Calculated properties

r2SCAN+rVV10 predicts that C30H34P2S2 in P1 has a m_e* of 17.00 m_0. DFT-r2SCAN predicts that Sc2YAs3 in No. 71 has a Re(ε) at 633 nm of 8.8 and an Im(ε) at 633 nm of 13. DFT-r2SCAN predicts that Zn3AuAgCu in No. 11 has an absorptive part of the interband relative permittivity at 3 eV of 8.1 and an absorptive part of the interband relative permittivity at 5 eV of 3.9. DFT-r2SCAN predicts that CuNi4Hf in No. 216 has a DOS at E_F of 0.59 per eV per atom. DFT-r2SCAN predicts that Ru3NiP8 in No. 10 has a ΔE_f of -0.59 eV per atom. DFT-r2SCAN gives Fe4CrV5 in No. 123 a bulk modulus B_0 of 109 GPa. r2SCAN+rVV10 shifted to the HSE06 gap gives AlSr2SiP in No. 11 a calculated blueshift of the absorption onset from the bandgap of 0.54 eV, a direct-transition absorption onset at α = 10 × 10⁴ cm⁻¹ of 1.41 eV, a direct absorption coefficient at 589 nm of 26 per μm and an ideal PCE at 0.5 μm absorber thickness (direct transitions only) of 14.9 %. DFT-r2SCAN gives Zn6Sr4F19 in No. 197 a calculated E_gap of 0.00 eV. DFT-r2SCAN gives Al3Y2Ge2 in No. 12 an absorptive part of the interband relative permittivity at 3 eV of 19 and an absorptive part of the interband relative permittivity at 5 eV of 8.4. DFT-r2SCAN gives RhNiMg2Sb2 in No. 72 a total DOS at the Fermi energy calculated with SOC of 0.56 per eV per atom. r2SCAN+rVV10 predicts that C12H12O3S in No. 2 has a sulfur 3p occupation number per atom of 4.0 and a VBM-referenced center of mass of the occupied S 3p partial DOS of -2.73 eV. DFT-HSE06 predicts that C8H12Br2O in No. 2 has a calculated smallest direct gap of 5.90 eV and a calculated energy gap including spin-orbit interaction of 5.86 eV.